DFT results

Within RPBE, LiNbO3 [R3c] (LiNbO3-type structure, in tension along [0001], other stresses relaxed) (remark: not checked against measurements; in r2SCAN an instability sets in before the peak) is found to have an engineering tensile strain at peak stress of 17.5 %.
Within DFT-PBEsol, boron arsenide [#216] (tensile loading in the [100] direction, uniaxial stress state) (remark: not checked against measurements) is found to have an engineering tensile strain at peak stress of 32.5 %.
Within RPBE, ruthenium [#194] (tensile loading in the [2-1-10] direction, uniaxial stress state) (remark: not checked against measurements) is found to have an engineering tensile strain at peak stress of 12.5 %.
Within DFT-PBEsol, scandium trialuminide [#221] (L1_2 phase, under uniaxial tensile stress along [100]) (remark: not checked against measurements; in r2SCAN an instability sets in before the peak) is found to have an engineering tensile strain at peak stress of 30 %.
Ge [Fd-3m] (in tension along [100], other stresses relaxed) was studied in DFT (r2SCAN) (remark: not checked against measurements), where its engineering tensile strain at peak stress equals 25 %.
Within DFT-PBEsol, iron [#229] (tensile loading in the [100] direction, uniaxial stress state) (remark: not checked against measurements; functionals differ widely for this metal) is found to have an engineering tensile strain at peak stress of 18.6 %.
silica [#152] (low-quartz structure, tension ∥ [2-1-10], all other σ_ij = 0) was studied in DFT-PBEsol (remark: not checked against measurements; in r2SCAN an instability sets in before the peak; the crystal gives way abruptly), where its engineering tensile strain at peak stress equals 35.6 %.
Within DFT (r2SCAN), AlN [P63mc] (wurtzite structure, in tension along [0001], other stresses relaxed) (remark: not checked against measurements) is found to have an engineering tensile strain at peak stress of 15.8 %.
iridium [#225] (tensile loading in the [221] direction, uniaxial stress state) was studied in DFT (r2SCAN) (remark: not checked against measurements; in r2SCAN an instability sets in before the peak), where its engineering tensile strain at peak stress equals 10 %.
indium arsenide [#216] (tensile loading in the [111] direction, uniaxial stress state) was studied in DFT-PBEsol (remark: not checked against measurements), where its engineering tensile strain at peak stress equals 17.5 %.
Within DFT (r2SCAN), aluminum [#225] (tensile loading in the [111] direction, uniaxial stress state) (remark: not checked against measurements; in r2SCAN an instability sets in before the peak) is found to have an engineering tensile strain at peak stress of 22.5 %.
Within DFT (r2SCAN), zinc oxide [#186] (wurtzite-type, stretched along [0001] with transverse and shear stresses relaxed to zero) (remark: not checked against measurements) is found to have an engineering tensile strain at peak stress of 16.6 %.
MoSi2 [I4/mmm] (C11b structure, in tension along [001], other stresses relaxed) was studied in DFT-PBEsol (remark: not checked against measurements; in r2SCAN an instability sets in before the peak), where its engineering tensile strain at peak stress equals 17.5 %.
Ru2Al3 [I4/mmm] (Os2Al3-type structure, in tension along [001], other stresses relaxed) was studied in DFT-PBEsol (remark: not checked against measurements), where its engineering tensile strain at peak stress equals 17.5 %.
Ti [P63/mmc] (in tension along [0001], other stresses relaxed) was studied in RPBE (remark: not checked against measurements; in r2SCAN the structure is unstable, or nearly so, even before it's strained; another distortion may set in much earlier; sensitive to the electronic smearing; earlier instabilities weren't tested), where its engineering tensile strain at peak stress equals 42.5 %.
tantalum [#229] (tensile loading in the [100] direction, uniaxial stress state) was studied in DFT-PBEsol (remark: not checked against measurements), where its engineering tensile strain at peak stress equals 16.7 %.